Simulation summary

ferric oxide (space group R-3c), biaxial ε_∥ = +1.6%, (0001) plane
functional: GGA-PBEsol
remark: doubtful: the run may have ended in a false, metastable or unconverged electronic or spin state
lattice parameter along the a axis: 4.805 Å
cell parameter along the c axis: 13.02 Å
calculated density: 6.114 g/cc
avg. NN distance r_NN: 1.891 Å
min. O–1NN distance: 1.891 Å
maximum first-shell O–neighbour separation r_max: 1.954 Å
observed: unstrained Fe2O3 (hematite, R-3c): density = 5.26 g/cm³ (specific gravity); unstrained Fe2O3 (rhombohedral, R-3c): a = 5.033, c = 13.749 Å

Ni4AgAuSn2 (space group P4/mmm), biaxial ε_∥ = -0.75%, (001) plane
functional: GGA-PBE
lattice parameter along the a axis: 4.342 Å
cell parameter along the c axis: 6.304 Å
calculated density: 10.86 g/cc
avg. NN distance r_NN: 2.681 Å
min. Ni–1NN distance: 2.679 Å
maximum first-shell Ni–neighbour separation r_max: 2.687 Å